compound	space group	theory	magnetisation [T]	spin polarisation at Fermi level [%]
IrCoCrMo	Pmmm	DFT (r2SCAN)	0.14	3
Fe$_5$WTa$_6$	Cmmm	DFT (r2SCAN)	0.29	37